Calculated properties

ZnGeAs2(101)/WS2(0001) stack by r2SCAN+rVV10 => interface separation energy 0.21 J/m², closest atomic contact across the interface 2.98 angstrom, dipole-induced potential shift at the interface 0.03 eV
P63/mmc BN(0001) on I4/mmm Ba3In2O6(001) by r2SCAN+rVV10 => interface separation energy 0.41 J/m², closest atomic contact across the interface 2.82 angstrom, dipole-induced potential shift at the interface -0.03 eV
Nb2GaC(0001)/BaNbO3(100) stack by r2SCAN+rVV10 => interface separation energy 2.63 J/m², closest atomic contact across the interface 2.13 angstrom, work function difference (Nb2GaC minus BaNbO3) 2.38 eV
Zr(0001)/AuSn(10-10) stack by r2SCAN+rVV10 => interface separation energy 2.81 J/m², closest atomic contact across the interface 2.84 angstrom, work function difference (Zr minus AuSn) 0.00 eV
Co(0001) on top of LaGaO3(100) (orthorhombic perovskite type) by r2SCAN+rVV10 (remark: this method failed a lab check: a work of adhesion's change between two substrates) => work of interfacial separation per unit area 1.67 J/m², W_adh (upper limit 2 × metal surface energy) 1.67 J/m², θc 110 °
Cmce BaB2Se6(001) on F-43m InSb(110) by r2SCAN+rVV10 => interface separation energy 0.32 J/m², closest atomic contact across the interface 2.66 angstrom, dipole-induced potential shift at the interface 0.44 eV
WC(10-10)/AgGaSe2(110) stack by r2SCAN+rVV10 (remark: this method failed a lab check: work of separation) => interface separation energy 1.05 J/m²
ScAl3(100)/Cr(100) stack by r2SCAN+rVV10 => interface separation energy 4.07 J/m², closest atomic contact across the interface 2.62 angstrom, work function difference (ScAl3 minus Cr) 0.64 eV